Computed values

Task: estimate the r2SCAN result for the InIr2Nb2 (101) surface [P4/mbm] (9.6-Å-thick slab).
Answer: electronic density of states near the Fermi level (within about 0.2 eV) 0.670 states/eV per atom

Q: What does PBEsol give for the (11-20) surface of Ti2NbAl3 [P-3m1] (4.5 Å film)?
A: The electronic density of states near the Fermi level (within about 0.2 eV) is 1.108 states/eV per atom.